crystal; space group; case; functional; remark; result
InGaAs2; -; recoiling Ga atom, CuAu-ordered zinc blende structure, bonded to 4 As, 144-atom cell at 0 K, kicked along [0.33 -1 -0.5], 25° from pointing at a bonded neighbour, on a line that passes 1.0 Å from the As atom 2.3 Å ahead, one trajectory after a recoil of 11.9 eV; r²SCAN; not checked against measurements; potential energy over the perfect crystal's (at the trajectory's highest frame) 9.71 eV
Dy2O3; Ia-3; Pd on Dy's site, on the 8a site with 6 O neighbours at a mean 2.28 Å; DD-RSH-CAM; a further charge may be stable; lowest stable charge -3 e
zincblende zinc(II) sulfide; F-43m; diffusion of Zn-site Cd via Zn vacancies, path: the lowest for long-range travel, charge -2; GGA-PBEsol; not checked against measurements; migration barrier 1.33 eV
sublimation Al2(NMe2)4(Me)2(s) → Al2(NMe2)4(Me)2(g); -; ordered model of a disordered molecular solid, space group P21/c, 4 formula units in the primitive cell, assumed isostructural with the gallium analog; PBE0-D4//rev-vdW-DF2; the same calculation in rev-vdW-DF2 missed its lab check on differences between like compounds; sublimation enthalpy at 298 K 86.2 kJ/mol
aqueous cleavage of the Si-Si bond of SiF-Si at a corner of a ten-atom cage cut from silicon and capped with H, as on a (111) face (a cluster model of silicon) by F⁻ with NH4⁺; -; 1 M pre-complexed etchant, +3 explicit H2O, associative route; ωB97M-V/SMD//B3LYP-D4; this method missed its lab check; "electronic energy of the reactant complex relative to the separated reactants -28.7 kJ/mol; electronic energy of the first transition state relative to the separated reactants (Si-F forms) -26.7 kJ/mol; electronic energy of the first intermediate relative to the separated reactants (adduct) -39.0 kJ/mol; electronic energy of the second transition state relative to the separated reactants (Si-O forms and Si-Si breaks) 16.5 kJ/mol; electronic energy of the second intermediate relative to the separated reactants (with the bond broken and a new group on the center) 2.8 kJ/mol; electronic energy of the third transition state relative to the separated reactants (H transfer) 15.0 kJ/mol"
In-Zn-O in the amorphous phase (In:Zn at. ratio 1:1); -; "O atom (bonded to 2 In and 2 Zn; 3.35 Å from the defect) at an O vacancy holding one H (charge -1; as H on metal; the missing O was bonded to 1 In and 2 Zn; nearest metals Zn at 1.7 Å, Zn at 1.9 Å, In at 2.1 Å, Zn at 3.3 Å and Zn at 3.5 Å)"; r²SCAN; "such values missed their lab check; a learned potential made the glass; it may ionize in a larger cell; metals trap two of the electrons, and in HSE06 such forms are almost never as stable as charge +1"; "quadrupole coupling C_Q of ¹⁷O -2.56 MHz; field-gradient asymmetry η 0.71"
InGaZnO4 with an amorphous structure; -; reaction Ga-O + CH3OH → Ga-OCH3 + H-O of one molecule with one Ga-O bond, for cleavage of an individual 1.91 Å Ga–O bond chosen for a low-lying transition state, target Ga bearing 5 O, departing O shared by 2 Ga and 1 In at 104° and 105° to that bond; r2SCAN+rVV10; "barely checked against measurements; a learned potential made the glass; other bonds change too; probably about 0.2 eV too low, to judge by coupled cluster on molecules; the search is unsure in glasses with a metal"; transition-state energy (relative to the free gas and the empty glass) 0.56 eV
pyridine adsorbed on α-cristobalite SiO2(101) with 4.9 Si-H per nm²; -; coverage 0.61 per nm², intact; r2SCAN+rVV10; -; shortest nonbonded distance from adsorbate H to surface O 2.60 Å
Nb-substituted 2H-MoTe2 (P63/mmc, 2% of Mo replaced, N_Nb = 2.6×10²⁰ cm⁻³); -; layered bulk, periodic dopants (q = 0), undoped r2SCAN+rVV10 cell, w/o SOC; r2SCAN on r2SCAN+rVV10 geometries; not checked against measurements; "Fermi level below the valence band edge (undoped host with as many holes in rigid bands) 0.097 eV; density of states at the Fermi level (undoped host with as many holes in rigid bands) 5.3e+21 per eV per cm³"
the Σ9 (114)[1-10] symmetric tilt grain boundary in fcc Cu; -; pulled along its normal at 0 K with the lateral lattice held, 54-site bicrystal 2.5 Å across at its narrowest with boundaries 12 Å apart, 450 eV cutoff, strain counted from the clean bicrystal's length, tension positive; GGA-PBEsol; "a lower structure of the boundary may exist; the cell's two boundaries interact"; "normal stress (at 0% strain) 0.7 GPa; normal stress (at 3% strain) 6.1 GPa; normal stress (at 6% strain) 10.1 GPa"
pristine surface of amorphous HfO2; -; "surface Hf atom (bonded to 5 O, and to Cl of the adsorbate; 1.7 Å below the adsorbate-free surface's top heavy atom) beside reacted HCl (split into Cl (on Hf) and H (on O)), adsorbed at a surface density of 0.84 × 10¹⁴ per cm²"; r2SCAN ΔSCF on r2SCAN+rVV10 geometries; "its lab check passed, but had no case like this; one small patch, and a learned potential made the glass; other products may be lower; less sure for a transition metal in a compound"; "core-level Hf 4f7/2 binding-energy shift (relative to the substrate's own line) 0.31 eV; initial-state part of the Hf 4f7/2 shift (relative to the substrate's own line) 0.25 eV; final-state (screening) part of the Hf 4f7/2 shift (relative to the substrate's own line) 0.06 eV"
O-precovered Mo(110) (8.0 O per nm²) with adsorbed Mo(CH2CHCHCH2); -; 1.12 nm² of surface per periodic cell; rev-vdW-DF2; this method missed its lab check on clean surfaces; formation energy (against Mo(s), CH4(g) and H2(g)) 4.48 eV